DFT results

| Formula | Space group | Case | Theory | Calculated minimum direct energy gap [eV] |
|---|---|---|---|---|
| Hf2ZrS2Se4 | C2/m | -1% biaxial strain in the (001) plane | rev-vdW-DF2 | 0.611 |